Computed values

- K4(H3PO4)(HSO4)2(SO4) (P1): r2SCAN volume 13 Å³/atom
- CsYW2O8 (No. 164): r2SCAN electron mass (in the ab plane) 1.1 m_e, electron mass (along c) 5.0 m_e
- CaCuScTe3 (No. 63): r2SCAN+rVV10 electron mass (along a) 0.34 m_e, electron mass (along b) 1.4 m_e, electron mass (along c) 1.5 m_e
- MgHg3Cl8 (R-3m): r2SCAN+rVV10 shifted to the HSE06 gap refractive index at long wavelengths 1.95, electronic permittivity 3.82, refractive index at 589 nm 2.01, birefringence at long wavelengths 0.062, birefringence at 589 nm 0.067, Abbe number 24